First-principles data

Crystal  Symmetry  Theory  Volume [Å³ per atom]
orthorhombic Cd8SSeTe6  Pmm2, #25  DFT (PBE)  34
tetragonal CuCdPb2O4  P4mm, #99  r²SCAN+rVV10  16